With HSE06-D3(BJ)//r2SCAN+rVV10 with a CCSD(T) cluster correction, we obtain for the etch step (*Si)SiF3 + H2O(g) → *SiH + SiF3(OH)(g) (H2O breaking the last Si-Si back bond; once the site has reacted with 2 HF) on Si(110) with a monolayer of H (one on each outermost Si atom) (1.25 nm² cell) (remark: r2SCAN+rVV10 missed its lab check on barriers) a barrier height ΔE‡ above the adsorbed pre-reaction complex of 1.23 eV and a barrier height relative to the separated reactants of 1.08 eV. Calculations on the reaction RuCp2 → C10H9Ru* + H* (by C-H scission, on the surface's metal atoms; RuCp2 = bis(cyclopentadienyl)ruthenium) on (0001) face of ruthenium with atomic oxygen adsorbed in one of every four hcp hollows (2×2 periodicity) (1.01 nm² cell) with RPBE//r2SCAN+rVV10 (remark: r2SCAN+rVV10 missed its lab check on barriers) yield a barrier height measured from the adsorbed state of 0.70 eV and a TS energy relative to separated reactants of 1.13 eV. Calculations on the reaction Mo(C6H6)2 → Mo(C6H6)* + C6H6 on (0001) surface of β-Si₃N₄ with 6.0 OH and 6.0 NH groups per square nanometre (1.50 nm² cell) with optB88-vdW//r2SCAN+rVV10 (remark: r2SCAN+rVV10 missed its lab check on barriers; a lower path may exist; from a constrained structure, not a true saddle; the slab has a lower form) yield a barrier height measured from the adsorbed state of 2.78 eV. Calculations on the etch step (*Ge)(*GeH)(*Si)SiH + HCl(g) → (*GeH)(*Si)SiHCl + *GeH (HCl breaking the Si-Ge back bond) on Si0.5Ge0.5(100)-(2×1), with one H on each dimer atom (at the Si that starts bonded to H at 1.49, Si at 2.36, Ge at 2.40 and Ge at 2.45 Å, whose 2.40 Å bond breaks, 1.22 nm² cell) with r2SCAN+rVV10 (remark: this method missed its lab check on barriers; a lower path may exist; one random arrangement of the alloy) yield a barrier height ΔE‡ above the adsorbed pre-reaction complex of 1.36 eV, a barrier height relative to the separated reactants of 1.16 eV, a reverse activation barrier of 1.24 eV and an overall energy barrier (largest rise from any state to a later one) of 1.36 eV. Calculations on the reaction O-SiMe2(NMe2)* + NH2 → O-SiMe2(NMeCH2)* + NH3 (hydrogen abstraction by a radical; following O-H* + SiMe2(NMe2)2 → O-SiMe2(NMe2)* + HNMe2; the grafted Si is bonded to one O of the surface) on α-cristobalite SiO₂(101) with 4.9 single Si-OH groups per nm² (1.63 nm² cell) with ωB97M-V//r2SCAN+rVV10 with a CCSD(T) cluster correction (remark: not checked against measurements; depends on whether the radical takes a hydrogen bond) yield a ΔE‡ (from the adsorbed state) of 0.35 eV, a transition state energy with respect to the isolated reactants of 0.29 eV, a reverse barrier from the adsorbed products of 1.00 eV and an overall reaction barrier, maximum energy rise from any state to a subsequent state, including product desorption of 0.35 eV. With r2SCAN+rVV10, we obtain for the reaction Si2H6(g) → SiH3* + SiH3* (dissociative adsorption) at the two atoms of one dimer (bare Si and bare Si) on H-terminated Si(001)-(2×1) apart from the reaction site, with one Sn atom in the nearest equivalent top-layer site not bonded to the reaction site (2.36 nm² cell) (remark: this method missed its lab check on barriers) a ΔE‡ (from the adsorbed state) of 0.53 eV, a transition state energy with respect to the isolated reactants of 0.07 eV, a barrier for the reverse reaction of 2.75 eV and an overall energy barrier (largest rise from any state to a later one) of 0.53 eV. Calculations on the reaction O-H* + Ru(EtCp)2 → O-Ru(EtCp)* + EtCpH (Ru(EtCp)2 = bis(ethylcyclopentadienyl)ruthenium) on amorphous TiO2 with 4.1 OH per nm² (1.46 nm² cell) with HSE06-D3(BJ)//r2SCAN+rVV10 (remark: r2SCAN+rVV10 missed its lab check on barriers; one patch of a glass that a learned potential made) yield a barrier height measured from the adsorbed state of 1.82 eV and a TS energy relative to separated reactants of 0.34 eV. Calculations on the reaction NMe2* + H* → HNMe2 (ligand's removal by adsorbed hydrogen; following HNMe2 → NMe2* + H*) on clean Ir(111) (1.02 nm² cell) with rev-vdW-DF2//r2SCAN+rVV10 (remark: not checked against measurements) yield a reaction barrier of 0.59 eV, a reverse barrier from the adsorbed products of 1.10 eV and an overall reaction barrier, maximum energy rise from any state to a subsequent state, including product desorption of 1.46 eV. With rev-vdW-DF2//r2SCAN+rVV10, we obtain for the reaction O-H* + SiMe3(NMe2) → O-SiMe3* + HNMe2 (SiMe3(NMe2) = (dimethylamino)trimethylsilane) on OH-functionalized 4H-SiC(0001) with one group on each top-layer Si atom (0.98 nm² cell) (remark: r2SCAN+rVV10 missed its lab check on barriers; a higher saddle may lie on the way; on the hexagonally stacked one of this polytype's two terraces) a barrier height measured from the adsorbed state of 1.62 eV and a TS energy relative to separated reactants of 1.07 eV. Calculations on the reaction O-SiMe3* + TiCl4 → O-TiCl3* + SiMe3Cl (inhibitor's displacement; following O-H* + SiMe3(NMe2) → O-SiMe3* + HNMe2; the grafted Si is bonded to one O of the surface) on hydroxylated α-Al2O3(0001), with 15.3 bridging OH per nm² (1.37 nm² cell) with r2SCAN+rVV10 (remark: not checked against measurements; other bonds change too) yield a ΔE‡ (from the adsorbed state) of 1.28 eV, a transition state energy with respect to the isolated reactants of 0.69 eV, a reverse barrier from the adsorbed products of 0.74 eV and an overall reaction barrier, maximum energy rise from any state to a subsequent state, including product desorption of 1.28 eV. With ωB97M-V//r2SCAN+rVV10 with a CCSD(T) cluster correction, we obtain for the reaction GeH2(g) + H* → GeH3* (insertion in a surface bond) at a surface Ge atom on H-covered Ge(111) (1.25 nm² cell) (remark: not checked against measurements; a barrierless path may exist) a ΔE‡ (from the adsorbed state) of 0.10 eV, a transition state energy with respect to the isolated reactants of -0.53 eV and a barrier for the reverse reaction of 1.72 eV. Calculations on the ligand transfer F* + BCl3 → Cl* + BFCl2, which hands Cl to a top In atom (originally bonded to 3 O and 3 F) on fluorinated (111) facet of bixbyite In₂O₃ carrying 3.4 F per square nanometre (1.78 nm² cell) with r2SCAN+rVV10 (remark: this method missed its lab check on barriers; a higher saddle may lie on the way; a lower path may exist; the barrier may be largely the molecule's release from another site) yield a barrier height measured from the adsorbed state of 1.47 eV, a TS energy relative to separated reactants of -0.37 eV, a reverse barrier from the adsorbed products of 0.85 eV and an overall activation energy with desorption included, taken as the largest climb from any state to a later one of 1.47 eV. Calculations on the reaction pyrrole → C4H4N* + H* (by C-H scission) on clean Mo(110) (1.12 nm² cell) with r2SCAN+rVV10 (remark: this method missed its lab check on barriers) yield a barrier height measured from the adsorbed state of 0.87 eV and a TS energy relative to separated reactants of -1.63 eV. Calculations on the reaction C4H12NSi* + H2O → C4H13NOSi + H* at a full inhibitor layer of bis(dimethylamino)dimethylsilane (bound by SiMe2(NMe2)2 + H* → SiC4H12N* + C2H7N; 1.7 per nm²) on amorphous HfO2 with 6.7 OH per nm² (1.19 nm² cell) with r2SCAN+rVV10 (remark: this method missed its lab check on layers' densities and losses; one patch of a glass that a learned potential made; the saddle covers only part of the step) yield a barrier height measured from the adsorbed state of 1.43 eV and a TS energy relative to separated reactants of 0.81 eV. Calculations on the reaction SiH3CH3(g) → SiH2CH3* + H* (dissociative adsorption) at the two atoms of one dimer (bare Si and bare Si) on clean Si₀.₇₅Ge₀.₂₅(001)-(2×1) strained to Si (−1.0%) (2.36 nm² cell) with r2SCAN+rVV10 (remark: this method missed its lab check on barriers; one random arrangement of the alloy) yield a ΔE‡ (from the adsorbed state) of 0.41 eV, a transition state energy with respect to the isolated reactants of -0.26 eV, a barrier for the reverse reaction of 2.02 eV and an overall energy barrier (largest rise from any state to a later one) of 0.41 eV. With ωB97M-V//r2SCAN+rVV10, we obtain for the reaction C5H7O2* + H* → Hacac at a full inhibitor layer of acetylacetone (enol) (bound by Hacac + OH* → C5H7O2* + H2O; 3.1 per nm²) on amorphous Ta2O5 with 4.7 OH per nm² (1.27 nm² cell) (remark: r2SCAN+rVV10 missed its lab check on layers' densities and losses; a higher saddle may lie on the way; one patch of a glass that a learned potential made; other bonds change too; the slab has a lower form) an activation energy barrier of 1.42 eV.